Calculated properties

dissociation of adsorbed Si<sub>3</sub>H<sub>8</sub> into adsorbed SiH<sub>3</sub>SiH<sub>2</sub> and SiH<sub>3</sub> on Si-terminated C49 TiSi<sub>2</sub>(021) (lattice parameters a < c < b) | harmonic transition-state theory on rev-vdW-DF2 (remark: this method missed its lab check on barriers; further bonds break past the saddle) | log10 of the reverse rate coefficient in s⁻¹ per surface site at 300 °C, for unit coverages of the reacting species: 2.7 | log10 of the probability of reaction per surface impingement from the gas at 300 °C: 0.0
Al(CH<sub>3</sub>)<sub>3</sub>F_ads + MoF<sub>5</sub>_ads → Al(CH<sub>3</sub>)<sub>2</sub>F_ads + Mo(CH<sub>3</sub>)F<sub>5</sub>_ads over Mo(321) | harmonic transition-state theory on r2SCAN+rVV10//rev-vdW-DF2 (remark: the same calculation in rev-vdW-DF2 missed its lab check on barriers; the barrier may be far too high, as the path may not begin at the reactant's lowest pose; only an estimate, as no saddle converged) | log10 of the reverse rate coefficient in s⁻¹ per surface site at 300 °C, for unit coverages of the reacting species: 6.4
cleavage of SiCl<sub>3</sub>N(CH<sub>3</sub>)<sub>2</sub>* into N(CH<sub>3</sub>)<sub>2</sub>* and SiCl<sub>3</sub>* on IrSi(011) terminated by Si (axis convention b < a < c) | harmonic transition-state theory on RPBE//rev-vdW-DF2 (remark: only an estimate, as no saddle converged; further bonds break past the saddle) | log10 of the reverse rate coefficient in s⁻¹ per surface site at 300 °C, for unit coverages of the reacting species: -2.2 | log10 of the probability of reaction per surface impingement from the gas at 300 °C: -12.6
reaction MoI<sub>4</sub>* + SiCl<sub>3</sub>* → MoI<sub>3</sub>* + SiCl<sub>3</sub>I* on the Si-terminated Mo<sub>3</sub>Si(110) surface | harmonic transition-state theory on rev-vdW-DF2 (remark: this method missed its lab check on barriers; an adsorbed state has a lower form, perhaps behind a barrier; a lower minimum than the products' lies just after the saddle) | log10 of the reverse rate coefficient in s⁻¹ per surface site at 300 °C, for unit coverages of the reacting species: 10.8
the reaction Rh(Me-amd)(CO)2* → Rh(CH3NC(CH3)NCH2)(CO)2* + H* on Rh(111), Me-amd: N,N'-dimethylacetamidinate | harmonic transition-state theory on RPBE//rev-vdW-DF2 (remark: a bond is so stretched that an adsorbate may be little more than its pieces; a ligand is bound by another atom than usual) | log10 of the reverse rate coefficient in s⁻¹ per surface site at 300 °C, for unit coverages of the reacting species: 12.1
surface reaction MoO(NH)(OH)Cl<sub>2</sub>(ads) → Mo(NH)(OH)Cl<sub>2</sub>(ads) + O(ads) on the Mo/N-terminated (001) plane of β-Mo<sub>2</sub>N | harmonic transition-state theory on RPBE//rev-vdW-DF2 (remark: the program warned about an electronic state) | log10 of the reverse rate coefficient in s⁻¹ per surface site at 300 °C, for unit coverages of the reacting species: 2.7
the reaction Al(Me-amd)I2* → Al(Me-amd)I* + I* on Al/Co-terminated CoAl(110), Me-amd: N,N'-dimethylacetamidinate | harmonic transition-state theory on r2SCAN+rVV10//rev-vdW-DF2 (remark: the same calculation in rev-vdW-DF2 missed its lab check on barriers; a bond is so stretched that an adsorbate may be little more than its pieces; the slab's lower magnetic state isn't used) | log10 of the reverse rate coefficient in s⁻¹ per surface site at 300 °C, for unit coverages of the reacting species: 7.0
MoOCl<sub>4</sub>(ads) → MoOCl<sub>3</sub>(ads) + Cl(ads) on Si-terminated Mo<sub>5</sub>Si<sub>3</sub>(110) | harmonic transition-state theory on optB88-vdW//rev-vdW-DF2 (remark: the same calculation in rev-vdW-DF2 missed its lab check on barriers; a bond is so stretched that an adsorbate may be little more than its pieces; it probably has a faster way to split) | log10 of the reverse rate coefficient in s⁻¹ per surface site at 300 °C, for unit coverages of the reacting species: 1.1
SiI<sub>2</sub>* → SiI* + I* on Ni/Si-terminated NiSi(111) | harmonic transition-state theory on RPBE//rev-vdW-DF2 (remark: the saddle has no imaginary mode on a rigid slab; the surface itself rearranges; the barrier may be too low, as DFT didn't follow the whole path) | log10 of the reverse rate coefficient in s⁻¹ per surface site at 300 °C, for unit coverages of the reacting species: 3.9 | log10 of the probability of reaction per surface impingement from the gas at 300 °C: 0.0
Al(CH<sub>3</sub>)<sub>3</sub>* dissociation into Al(CH<sub>3</sub>)<sub>2</sub>* and CH<sub>3</sub>* on Co(0001) | harmonic transition-state theory on rev-vdW-DF2 (remark: this method missed its lab check on barriers; it probably has a faster way to split; no saddle, as the path falls straight to the products; a reactant or product has no intact minimum) | log10 of the reverse rate coefficient in s⁻¹ per surface site at 300 °C, for unit coverages of the reacting species: 9.1
cyclo[C(CH<sub>3</sub>)(SiCl<sub>2</sub>)CHCHCHCH]* → cyclo[C(CH<sub>3</sub>)(SiCl)CHCHCHCH]* + Cl* on Si-terminated PtSi(011) (b < a < c) | harmonic transition-state theory on RPBE//rev-vdW-DF2 (remark: the surface itself rearranges) | log10 of the reverse rate coefficient in s⁻¹ per surface site at 300 °C, for unit coverages of the reacting species: 7.9
the reaction Ti(N(CH3)2)2Cl2* + Al(C2H5)2* → Ti(N(CH3)2)2Cl* + Al(C2H5)2Cl* on Al-terminated γ-TiAl(110) | harmonic transition-state theory on rev-vdW-DF2 (remark: this method missed its lab check on barriers; a reactant or product has no intact minimum) | log10 of the reverse rate coefficient in s⁻¹ per surface site at 300 °C, for unit coverages of the reacting species: 8.1
decomposition of surface-bound BHCl to surface-bound BCl and hydrogen adatom on Ru(0001) | harmonic transition-state theory on rev-vdW-DF2 (remark: this method missed its lab check on barriers) | log10 of the reverse rate coefficient in s⁻¹ per surface site at 300 °C, for unit coverages of the reacting species: 10.2
conversion of adsorbed TiF4 and adsorbed AlCl2 into adsorbed AlCl2F and adsorbed TiF3 on Al-terminated Al3Ti(110) | harmonic transition-state theory on r2SCAN+rVV10//rev-vdW-DF2 (remark: the same calculation in rev-vdW-DF2 missed its lab check on barriers; may include the slab's own magnetism) | log10 of the reverse rate coefficient in s⁻¹ per surface site at 300 °C, for unit coverages of the reacting species: 9.9
decomposition of surface-bound WOI to surface-bound WI and oxygen adatom on W(110) | harmonic transition-state theory on rev-vdW-DF2 (remark: this method missed its lab check on barriers; a pose with a barely broken bond is lower; a lower minimum than the products' lies just after the saddle) | log10 of the reverse rate coefficient in s⁻¹ per surface site at 300 °C, for unit coverages of the reacting species: 7.5
MoH<sub>2</sub>(a) + H(a) → MoH(a) + H<sub>2</sub>(a) reaction on the Si-terminated (10-11) slab of hexagonal MoSi<sub>2</sub> | harmonic transition-state theory on rev-vdW-DF2 (remark: this method missed its lab check on barriers; the saddle is only one stage's, and another may be higher; DFT didn't follow the whole path) | log10 of the reverse rate coefficient in s⁻¹ per surface site at 300 °C, for unit coverages of the reacting species: 10.1